DFT results

RbAg2RhF6 [No. 148] by WC (remark: doubtful) -> direction-averaged hole mass m_h (harmonic mean) 9.033 m0
LiTaOsSi [No. 216] by WC -> direction-averaged hole mass m_h (harmonic mean) 0.505 m0, Voigt–Reuss–Hill shear modulus 100.2 GPa, VRH Young's modulus 259.5 GPa, elastic constant C11 290.7 GPa, elastic constant C12 171.7 GPa
SiBiS3 [No. 162] by DFT (LDA) -> direction-averaged hole mass m_h (harmonic mean) 0.435 m0, Voigt–Reuss–Hill shear modulus 15.14 GPa, VRH Young's modulus 39.43 GPa, elastic constant C11 88.51 GPa, elastic constant C12 40.57 GPa
Ba2SrCaC4O12 [Pm] by DFT-PBEsol (remark: doubtful) -> direction-averaged hole mass m_h (harmonic mean) 2.518 m0
LuAuOSe [No. 67] by DFT-r2SCAN -> direction-averaged hole mass m_h (harmonic mean) 0.284 m0
Cs3NbSeTe3 [No. 160] by WC -> direction-averaged hole mass m_h (harmonic mean) 1.163 m0
Pb3Ge2S3Se2 [No. 160] by DFT-r2SCAN -> direction-averaged hole mass m_h (harmonic mean) 0.196 m0
SrZn2P2 [P-3m1], at 6 GPa by vdW-DF-C09 -> direction-averaged hole mass m_h (harmonic mean) 0.209 m0
Lu5YO9 [P3m1] by TASK -> direction-averaged hole mass m_h (harmonic mean) 1.148 m0
Bi2OSe2 [No. 36] by r2SCAN+D3(BJ)-ATM -> direction-averaged hole mass m_h (harmonic mean) 0.661 m0
In2CdF4 [No. 139] by DFT (LDA) -> direction-averaged hole mass m_h (harmonic mean) 0.561 m0, Voigt–Reuss–Hill shear modulus 24.29 GPa, VRH Young's modulus 62.67 GPa, elastic constant C11 86.96 GPa, elastic constant C12 56.51 GPa
PTeS2 [P1] by DFT (LDA) -> direction-averaged hole mass m_h (harmonic mean) 1.017 m0
Li2Ag2TiSe4 [No. 21] by DFT-PBEsol -> direction-averaged hole mass m_h (harmonic mean) 0.603 m0
CuMg2As2O8 [No. 2] by DFT-r2SCAN (remark: doubtful) -> direction-averaged hole mass m_h (harmonic mean) 3.349 m0
Na4ZnAs2 [No. 166] by DFT-r2SCAN -> direction-averaged hole mass m_h (harmonic mean) 0.760 m0
ordered GaTe0.125Se0.875 [No. 156] by MVS -> direction-averaged hole mass m_h (harmonic mean) 0.354 m0
ordered Mg0.5Hg0.5S [No. 166] by DFT-r2SCAN -> direction-averaged hole mass m_h (harmonic mean) 1.052 m0
BeAlGaTe3Se [P1] by OFR2 -> direction-averaged hole mass m_h (harmonic mean) 0.312 m0, formation energy referenced to the P1 phases of BeAl2Te3Se and BeGa2Te3Se 1.937 meV atom⁻¹
InBiS2 [R3m] by DFT-PBEsol -> direction-averaged hole mass m_h (harmonic mean) 0.225 m0, Voigt–Reuss–Hill shear modulus 15.23 GPa, VRH Young's modulus 39.92 GPa, elastic constant C11 60.88 GPa, elastic constant C12 26.24 GPa
CaSiAs2 [No. 122] by GLLB-SC -> direction-averaged hole mass m_h (harmonic mean) 0.332 m0
RbLaO2 [No. 160] by revTPSS (remark: doubtful) -> direction-averaged hole mass m_h (harmonic mean) 2.799 m0
Li2MgI4 [No. 65] by r2SCAN+D3(BJ) (remark: doubtful) -> direction-averaged hole mass m_h (harmonic mean) 0.706 m0
ordered Cs0.75Rb1.25Se [No. 6] by SCAN -> direction-averaged hole mass m_h (harmonic mean) 1.900 m0
Be2AgGaSe4 [No. 121] by DFT (LDA) -> direction-averaged hole mass m_h (harmonic mean) 0.298 m0